Computed values

hexagonal AlIrLu (space group #189); SevenNet-l3i5 (machine-learned potential) (remark: doubtful: it relaxed to a cell whose proportions differ from the given one's by over 8%); bulk modulus K 140 GPa
In6NP4As (space group P3m1); GFN1-xTB (tight binding); bulk modulus K 63 GPa
hexagonal TlHF2 (space group #194); SevenNet-0 (machine-learned potential); bulk modulus K 20 GPa
TaV3Ge8 (space group Immm); PET-OMat-S (machine-learned potential); bulk modulus K 139 GPa
orthorhombic NiPt5Ge3 (space group #38); SevenNet-l3i5 (machine-learned potential); bulk modulus K 171 GPa
triclinic BiPbAsS5 (space group #2); PBEsol; bulk modulus K 25 GPa
tetragonal AlCo3Ta2 (space group #123); PET-OMat-S (machine-learned potential); bulk modulus K 195 GPa
orthorhombic GaCr3N (space group #63), at the lattice parameters of Ti3GaN; r2SCAN (remark: doubtful); bulk modulus K 81 GPa
cubic ordered MnSe0.75S0.25 (space group #215), at the lattice parameters of Mg4Se3S; PBEsol; bulk modulus K 39 GPa
AlVO4 (space group Cmcm); SevenNet-l3i5 (machine-learned potential); bulk modulus K 98 GPa
orthorhombic CaSrBa2P2O (space group #67); SevenNet-0 (machine-learned potential); bulk modulus K 49 GPa
CoPd2 (space group I4/mmm); PET-OMat-S (machine-learned potential); bulk modulus K 154 GPa
trigonal SnAu2Ga2 (space group #156); PET-MAD-S 1.6 (machine-learned potential); bulk modulus K 75 GPa
monoclinic SiSSe (space group #3), at the lattice parameters of GeSSe; r2SCAN+D3(BJ); bulk modulus K 24 GPa
tetragonal PbTiBa2O6 (space group #123); PBEsol; bulk modulus K 143 GPa
orthorhombic Cu3AgPd2 (space group #70); MACE-MPA-0 (machine-learned potential); bulk modulus K 131 GPa
trigonal Ag2SmLiP2 (space group #164); PET-OMat-S (machine-learned potential); bulk modulus K 78 GPa
cubic Rh2TaMg (space group #225); MACE-MPA-0 (machine-learned potential); bulk modulus K 171 GPa
Nb8Fe (space group I4/mmm); PBEsol; bulk modulus K 193 GPa
trigonal Cd3BeMg2Te6 (space group #156); r2SCAN; bulk modulus K 41 GPa
cubic GaCr6P (space group #200); HSE06; bulk modulus K 277 GPa
monoclinic YScSe3 (space group #11); PBEsol; bulk modulus K 36 GPa
tetragonal MoLaO4 (space group #141); MACE-MPA-0 (machine-learned potential); bulk modulus K 97 GPa
LaCo2Zn2 (space group I4/mmm); PBEsol; bulk modulus K 108 GPa